Calculated properties

## Si-I
GW (G₀W₀@PBE) results
computed E_gap: 1.15 eV
expt.: band gap 1.1 eV (bulk)

## MnFeSe2 in P-4m2, -1.5% [001] uniaxial strain
HSE06+D3(BJ) results
computed E_gap: 0.00 eV